DFT results

Compound, Symmetry, Case, Theory, Remark, Substitutional energy [eV]
arsenic(II) sulfide, C2/m, "substitutional Sb impurity at the S site (Sb_S), sublattice concentration 1/24", optPBE-vdW, -, 0.8
L10 NbIr, -, "substitutional Y impurity at the Nb site (Y_Nb), sublattice concentration 1/16", vdW-DF3-opt1, doubtful: it includes the strain energy of another functional's geometry, 0.5
1T-titanium(IV) selenide, -, "substitutional Au impurity at the Ti site (Au_Ti), sublattice concentration 1/9", vdW-DF3-opt1, doubtful: it includes the strain energy of another functional's geometry, 4.4
NbAu₂, P6/mmm, "substitutional Mn impurity at the Nb site (Mn_Nb), sublattice concentration 1/9", HSE, doubtful, 0.2
Rb₂PtH₆, Fm-3m, "substitutional Cs impurity at the Rb site (Cs_Rb), sublattice concentration 1/16", LAK, doubtful: it includes the strain energy of another functional's geometry, 0.1
Zr₂TaMoC₄, P1, "substitutional Nb impurity at the Ta site (Nb_Ta), sublattice concentration 1/4", r²SCAN+SOC, doubtful: it includes the strain energy of another functional's geometry, 0.1
silver orthothiophosphate, Pmn2₁, "substitutional Cr impurity at the Ag site (Cr_Ag) (site 1 of 2), sublattice concentration 1/12", HSE, -, -0.3
palladium ditelluride, Pa-3, "substitutional S impurity at the Te site (S_Te), sublattice concentration 1/16", LDA, doubtful: it includes the strain energy of another functional's geometry, 0.4
Ga2Al4AsSb5, P3m1, "Si substituting for Al (site 2 of 4), 1 in 16", r²SCAN+rVV10, -, 1.7
MgPt₅P, P4/mmm, "substitutional Pb impurity at the Mg site (Pb_Mg), sublattice concentration 1/4", HSE, -, 2.0
HfNb₂Ti₃C₆, C2/m, "substitutional Cl impurity at the C site (Cl_C) (site 2 of 2), sublattice concentration 1/18", GGA-PBEsol, doubtful, 1.1
CaPd3Si2, Imm2, "Ta substituting for Ca (site 2 of 2), 1 in 6", TM, doubtful: it includes the strain energy of another functional's geometry, 3.1
Pb₃Sn₂S₃Te₂, Cm, "substitutional Se impurity at the S site (Se_S) (next to 5 Pb and 1 Sn), sublattice concentration 1/9", r²SCAN+rVV10, -, 0.1
La₃Ru, Pnma, "substitutional Co impurity at the Ru site (Co_Ru), sublattice concentration 1/8", GGA-PBEsol, -, 0.4
NbPt2, Immm, "Sb substituting for Nb, 1 in 9", GGA-PBEsol, -, 2.2
P₂Se, P2₁/m, "substitutional S impurity at the Se site (S_Se), sublattice concentration 1/8", r²SCAN+D3(BJ), -, -0.2